Computed values

Crystal & Space group & Case & Theory & Remark & Volume [Å³ per atom] \\
\hline
Ti$_8$SnGeN$_4$O$_2$ & Imm2, no. 44 & under biaxial strain of -3.6% in the (001) plane & PBEsol & - & 10.9 \\
Cr-Mn-Pt compound CrMn$_2$Pt & Fm-3m, no. 225 & - & MS-B86bl & doubtful & 14.4 \\
1T-CrTe$_2$ & - & - & r2SCAN+rVV10 & - & 26.1 \\
ordered PbS$_{0.75}$Te$_{0.25}$ & Cmmm, no. 65 & - & PET-MAD-S 1.6 (machine-learned potential) & - & 28.8 \\
TaNb2W4Ru & R-3m & - & HSE12s & - & 16.1 \\
Ti-Ru-Al compound TiRu$_3$Al$_5$ & Imm2, no. 44 & pressure: 5 GPa & r²SCAN & - & 16.2 \\
TeAsI & P2$_1$/m, no. 11 & - & rev-vdW-DF2 & - & 32.8 \\
Ba$_3$SrRh$_2$O$_9$ (barium strontium rhodium oxide) & P-3m1, no. 164 & pressure: 1.5 GPa & r²SCAN & - & 15.3 \\
B13P2 & R-3m & - & r2SCAN-L & - & 9.0 \\
BaSr$_2$SnO (barium strontium tin oxide) & P4/mmm, no. 123 & - & PBEsol & - & 28.2 \\
Nb-Ni-Pt compound Nb$_6$NiPt & Pm-3, no. 200 & - & PET-OMat-S (machine-learned potential) & - & 17.1 \\
Ir-Co compound Ir$_7$Co & I4/mmm, no. 139 & - & PBEsol & - & 13.7 \\